Simulation summary

FeIr7 (space group Fm-3m), neutral Ir vacancy (site 1 of 3), 32-atom cell, Ir-rich by PBEsol => ΔE$_f$ 2.35 eV
NbSiSe (space group P4/nmm), neutral $\mathrm{V_{Nb}}$, 48-atom cell, μ$_i$ = μ$_i$(pure element) by r²SCAN+D3(BJ) => ΔE$_f$ 2.72 eV
Mg$_2$Cd$_2$Se$_3$Te (space group Cm), neutral $\mathrm{V_{Se}}$ (next to 3 Cd and 1 Mg), 32-atom cell, μ$_i$ = μ$_i$(pure element) by LDA (remark: doubtful: it includes the strain energy of another functional's geometry) => ΔE$_f$ 3.12 eV
Mg$_2$Pt$_3$Si (space group R-3m), neutral $\mathrm{Mg_{Si}}$, 24-atom cell, μ$_i$ = μ$_i$(pure element) by HSE06 (remark: doubtful: it includes the strain energy of another functional's geometry) => ΔE$_f$ 0.72 eV